With HSE06, we obtain for a Ge dangling bond (backed by three Ge) with N in place of the Ge near the interface of GeO2 on Ge(001) (1.4 Å into the Ge from interface 2) (remark: one site in one model; not checked against measurements) a passivation reaction energy (negative if exothermic) exchanging atoms with N2 molecules and Ge (Fermi level at mid-gap of Ge) of 1.78 eV.
Calculations on a Ge dangling bond (backed by two Si and one Ge) with N in place of the Ge near the interface of SiO2 on relaxed Si0.25Ge0.75(001) (0.9 Å into the Si0.25Ge0.75 from interface 1) with r2SCAN (remark: one site in one model; not checked against measurements) yield a passivation reaction energy (negative if exothermic) exchanging atoms with N2 molecules and Ge (Fermi level at mid-gap of Si0.25Ge0.75) of -0.30 eV.
With HISS, we obtain for a Ge dangling bond (backed by two Si and one Ge) with N in place of the Ge near the interface of SiO2 on relaxed Si0.5Ge0.5(001) (1.4 Å from interface 1 on the Si0.5Ge0.5 side) (remark: one site in one model; not checked against measurements) a passivation reaction energy (negative if exothermic) exchanging atoms with N2 molecules and Ge (Fermi level at mid-gap of Si0.5Ge0.5) of -0.53 eV.